Computed values

According to r2SCAN with half a core hole, the O atom (of those within 4 Å) whose 1s level changes most at an O vacancy (charge +2) in amorphous In-Zn-O with In:Zn = 5:1 (remark: such values missed their lab check; a learned potential made the glass; some sites aren't minima in HSE06; some sites include a lasting rearrangement of the glass) has a highest value over 34 sites of the oxygen K-edge X-ray absorption onset shift, referenced to the same atom without the defect of 0.43 eV, a 1σ spread in the O K-edge onset shift across 34 sites of 0.40 eV, an avg. O K-edge XAS ΔE_onset (4 sites bonded to 2 In + 1 Zn, ref. same atom without defect) of -0.37 eV, an average defect-induced shift in the absorption onset of the O K edge, same atom with and without the defect, for the 7 absorbing sites bonded to 3 In of -0.65 eV, an avg. O K-edge XAS ΔE_onset (8 sites bonded to 3 In + 1 Zn, ref. same atom without defect) of -0.17 eV and an average defect-induced shift in the absorption onset of the O K edge, same atom with and without the defect, for the 13 absorbing sites bonded to 4 In of -0.10 eV.

According to r2SCAN+rVV10//rev-vdW-DF2, the reaction 2 Ni(iPr-dad)2(g) + 6 Al(CH3)3(g) → Ni2Al3(s) + 3 AlH(CH3)2(g) + 12 CH3CCH(g) + 8 HCN(g) + 41/2 H2(g) (iPr-dad: 1,4-diisopropyl-1,4-diazabutadiene) (remark: this method missed its lab check, putting depositions too far uphill) has an E_elec(products) − E_elec(reactants) of 46.27 eV, a free energy of reaction, ΔG_r, at 200 °C and a partial pressure of 1 bar for each gas of 16.37 eV, a free energy of reaction, ΔG_r, at 300 °C and a partial pressure of 1 bar for each gas of 11.33 eV and a free energy of reaction, ΔG_r, at 400 °C and a partial pressure of 1 bar for each gas of 6.25 eV.

At the PBEsol on HSE06 geometries level, a defect pair of an O-on-N substitution and a Zr-on-Al substitution (O_N–Zr_Al) in wurtzite AlN (charge -1, spin 1/2, about Cs symmetry, nucleus: O with 3 Al at 1.78 to 1.96 Å and 1 Zr at 2.11 Å, part of the defect, 2.11 Å from the atom with the most spin) (remark: the sign means little, as η is near 1) shows an eQV_zz/h at the ¹⁷O nucleus of -2.34 MHz.

According to r2SCAN+rVV10, an N atom (in C9H23HfN3; bonded to 2 C and Hf) of the adsorbed product of the step O-Hf(NEtMe)3* + O → O-Hf(NEtMe)2(NMeCHMe)* + OH (earlier: Hf(NEtMe)4 binds at O-H and loses NEtMe as HNEtMe) on hydroxylated (-111) face of monoclinic-phase HfO2 bearing 2.3 terminal and 2.3 bridging OH groups per square nanometer (at a coverage of 0.76/nm²) (remark: the product may have lower forms) has a minimum N–C bond length of 1.37 angstrom, a maximum N–C bond length of 1.47 angstrom, a bond length d(N-Hf) of 2.12 angstrom and a z coordinate relative to the highest non-hydrogen atom of the slab without adsorbate of 2.9 angstrom.

According to r2SCAN, a defect pair of a B-on-Be substitution and a B-on-Be substitution (B_Be–B_Be) in bromellite (BeO) (q = -2) (remark: such values missed their lab check) has an initial-state shift in O 1s core-electron binding energy (ΔCEBE) from its perfect-crystal value, for a single atom 3.1 Å from the defect center of -2.83 eV and an initial-state shift in O 1s core-electron binding energy (ΔCEBE) from its perfect-crystal value, for a single atom 4.3 Å from the defect center of -2.56 eV.

According to transition-state theory with Eckart tunneling on PW6B95-D3(BJ)//ωB97X-D3(BJ), the gas-phase reaction Hf(N(CH3)2)3Cp + cyclo[CH2SiH2CH2SiH2] → Hf(CH2SiH2CH2SiH2(cyclo[CHCHCHCHCH]))(N(CH3)2)3 (second reactant: a molecular model of a carbosilane ring of two Si; surface modeled: a low-k organosilicate) (remark: not checked against measurements; another of the model's groups binds in the highest saddle, which may lie too low) has a log₁₀ of the second-order rate constant (cm³ molecule⁻¹ s⁻¹) in the infinite-pressure limit at 100 °C of -41.6, a log₁₀ of the second-order rate constant (cm³ molecule⁻¹ s⁻¹) in the infinite-pressure limit at 200 °C of -36.1, a log₁₀ of the second-order rate constant (cm³ molecule⁻¹ s⁻¹) in the infinite-pressure limit at 300 °C of -32.6 and a log₁₀ of the second-order rate constant (cm³ molecule⁻¹ s⁻¹) in the infinite-pressure limit at 400 °C of -30.0.

At the HSE06-D3(BJ)//r2SCAN+rVV10 level, the etch step CH2F2(g) → CH2 (on 2 O) + 2 F (each on 1 Ti), with the surface's Ti-O and Ti-O parted (CH2F2 breaking its C-F bond) on clean anatase TiO2(001) (in-plane supercell area: 1.28 nm2) (remark: not checked against measurements; the surface is metastable, as it has a lower form) shows a pre-reaction adsorption energy, negative for a bound state of -0.57 eV and an energy of the product relative to the separated reactants of -4.50 eV.

According to rev-vdW-DF2 with spin-orbit coupling, parallel bilayer GaS with AbbA BccB stacking (under -2% biaxial strain, stacking listed bottom to top, anions in uppercase) (remark: not checked against measurements) has a mean on-site electrostatic potential of the top layer with respect to that of the bottom layer of -18.2 mV.

At the RPBE//rev-vdW-DF2 level, C–H bond scission in C5H6* to give C5H5* and H* on Pt(111) shows an activation barrier relative to the adsorbed reactant of 0.89 eV and a transition-state level on the energy profile, with the gas-phase reactant as zero of 0.02 eV.

At the HSE06 ΔSCF on r2SCAN+rVV10 geometries level, a C atom (bonded to H and 2 C; one of 6 alike) of intact adsorbed Mg(EtCp)2 on surface-hydroxylated (0001) α-Al2O3 (areal density of bridging OH = 15.3 nm⁻²) (at a coverage of 0.73/nm²) (remark: not checked against measurements; partly dissociated, with a bond stretched by over 18%) shows a core-level C 1s binding-energy shift (relative to C bonded to H, 2 C and Mg in gaseous Mg(EtCp)2, a mean over 6 such atoms) of -2.97 eV.

At the r2SCAN level, Al2Pt in Fm-3m, #225 (CaF2-type, hydrostatic tension) shows a minimum Christoffel stiffness over all directions and polarisations (8% mean linear strain) of 25.9 GPa and a minimum Christoffel stiffness over all directions and polarisations (10% mean linear strain) of 23.6 GPa.

According to r2SCAN, a Ga atom (neighbours O at 1.83, 1.83, 1.84 and 1.87 Å; nearest metal Ga at 3.14 Å) in amorphous In-Ga-O with In:Ga = 3:1 (pristine, quenched model 6) (remark: not checked against measurements; a learned potential made the glass) has an initial-state chemical shift of the Ga 1s binding energy from its mean in the defect-free film of -0.06 eV.

At the harmonic transition-state theory on RPBE//rev-vdW-DF2 level, the surface reaction SiH3Cl* → SiH2Cl* + H* on silicon-terminated CoSi2(111) precovered with 6.3 CH2CHCH2/nm² (periodic surface cell of 1.12 square nanometres) (remark: the barrier may be too high, as the path starts above the reactants' lowest state; the surface itself rearranges; the layer rearranges into a higher form than its reference, and a lower one may exist; the search may have missed a lower arrangement of the layer; a lower path may have been missed; DFT didn't follow the whole path) shows a base-10 logarithm of the reaction probability per incident gas molecule at 300 °C, if not blocked by the layer of -29.4.

According to HSE06, a Cu-on-Al substitution (Cu_Al) in Al3InAs4 in P-43m, #215 (atomically ordered alloy) (remark: this method missed its lab check on levels) has a zero-phonon energy for electron capture at a centre of charge -1 of 1.17 eV, a reorganization energy for electron capture by the q = -1 defect of 0.16 eV, an average phonon energy for electron capture in charge state -1 of 26 meV, a Huang–Rhys factor (lower bound) for electron capture in the -1 charge state of 6.3, a classical ΔE_b for nonradiative electron capture at charge -1 of 1.57 eV and a PL band maximum ħω_max for radiative capture of a CBM electron in charge state -1 of 1.01 eV.

According to ωB97M-V/SMD//B3LYP-D4 with 12 explicit outer waters, the complexation reaction [Ce(H2O)8]³⁺ + C4H5NO4²⁻ = [Ce(C4H5NO4)(H2O)6]⁺ + 2 H2O in water (ligand, in any protonation state: iminodiacetate) (remark: this method missed its lab check; the method's mean absolute error on like measurements is 2.5 log units; a structure keeps a stray imaginary mode) has a log10 of the stability constant at 25 °C of 8.9 and a ΔG°_rxn(25 °C) of -50.6 kJ/mol.

At the harmonic transition-state theory on RPBE//rev-vdW-DF2 level, the reaction Rh(C2H4)2(Cp)* → Rh(C2H4)2* + (Cp)* on Rh(211) precovered with 11.2 H per nm² (periodic surface cell of 1.78 square nanometres) (remark: no saddle, as the path falls straight to the products; may be too fast, as any rise to the separated fragments isn't counted) shows a base-10 logarithm of the reaction probability per incident gas molecule at 300 °C, if not blocked by the layer of -13.6.

According to rev-vdW-DF2 with HSE06 band edges, a S-on-Te substitution (S_Te) in BiSbTe3 in P2/m, #10 (ordered alloy, 2n, first shell of 1 Sb plus 2 Bi averaging 3.04 Å, elemental-reservoir limit with zero chemical potential offsets) (remark: an unsure finite-size correction; not checked against measurements) has a formation energy with the Fermi level at midgap of -0.08 eV and an equilibrium charge state for a mid-gap Fermi level of 0.00 e.

According to rev-vdW-DF2//r2SCAN+rVV10, the reaction O-H* + BEt3 → O-BEt2* + C2H6 (first ligand exchange) on α-cristobalite SiO2(101) with 4.9 single silanols per nm² (1.63 nm² cell) (remark: r2SCAN+rVV10 missed its lab check on barriers) has an activation energy from the adsorbed state of 0.91 eV, an energy of the transition state with respect to the infinitely separated reactants of 0.41 eV, an E_a,rev (from adsorbed products) of 2.23 eV and an overall energy barrier including desorption (largest rise from any state to a subsequent one) of 0.91 eV.

According to r2SCAN+rVV10, Ge/Ti-codoped Hf0.5Zr0.5O2 in the antipolar Pbca phase, 3.12 cation% Ge and 3.12 cation% Ti (σ = 0, single SQS configuration, Hf15Zr15GeTiO64) (remark: not checked against measurements) has a relative energy (polar Pca2_1 phase = 0) of -4.0 meV per formula unit.

According to r2SCAN, Ta migration by the interstitial mechanism in CaF2 in Fm-3m (path: the lowest for long-range travel, charge +2) (remark: not checked against measurements) has a migration barrier E_m of 3.01 eV and a volume of migration, defined as +∂E_m/∂p of 12.3 Å³.

According to HSE06, missing O atom near the interface of amorphous HfO2 with amorphous In2O3 (interface 1, depth 1.0 Å into a-HfO2, CN(Hf) = 3, CN(In) = 1) (remark: one site in one model; one charge is only metastable; not converged with the cell's size; a lower structure may be missing; this method missed its lab check; includes rebonding) has a vertical trap level E_T − E_V(a-In2O3) for charge +1 → +2 of 2.11 eV, a structural relaxation energy after vertical charging, q = +1 to q = +2 of 1.01 eV and a configuration coordinate displacement ΔQ for the +2/+1 transition of 6.6 amu^½ Å.

At the r2SCAN on HSE06 geometries level, a defect pair of a Nb-on-Zr substitution and an O vacancy (Nb_Zr–V_O) in monoclinic ZrO2 (charge -1, spin 1, on the O site with 4 Zr at a mean 2.21 Å, about C1 symmetry, nucleus: Zr with 7 O at 2.05 to 2.29 Å, 3.43 Å from the atom with the most spin) (remark: not checked against measurements) shows a quadrupole interaction constant eQV_zz/h for zirconium-91 of -19.8 MHz.

According to r2SCAN + T-matrix and Boltzmann transport, V on Ga's site in beta-Ga2O3 in C2/m (octahedral Ga site, charge +2, no free-carrier scattering, 1e20 defects/cm³, averaged over directions) (remark: this method missed its lab check on dopants that give free carriers; the defect's scattering is probably a little low; the change in the bonds probably reaches beyond the atoms calculated; probably a little high, from the phonon mesh) has a relative decrease in lattice thermal conductivity κ_L at room temperature of 19 % and an additional thermal resistivity at room temperature of 13 m K/kW.

At the HSE06 level, a defect pair of a Si-on-B substitution and a B vacancy (Si_B–V_B) in c-BN (most favourable atomic arrangement for each defect charge) (remark: not checked against measurements) shows a ΔE^f (q = -1, E_F = E_v, hydrostatic, ΔV/V_0 = -1.5%) of 306 meV, a ΔE^f (q = -1, E_F = E_v, hydrostatic, ΔV/V_0 = +1.5%) of -310 meV, a formation energy shift for q = -1 at E_F = E_V under -2% in-plane biaxial strain on (001), energetically preferred orientation of 368 meV, a formation energy shift for q = -1 at E_F = E_V under +2% in-plane biaxial strain on (001), energetically preferred orientation of -923 meV, an E_form(ε = -1%) − E_form(ε = 0), uniaxial σ ∥ [110], q = -1, E_F = E_V, lowest-energy orientation of 12 meV and an E_form(ε = +1%) − E_form(ε = 0), uniaxial σ ∥ [110], q = -1, E_F = E_V, lowest-energy orientation of -248 meV.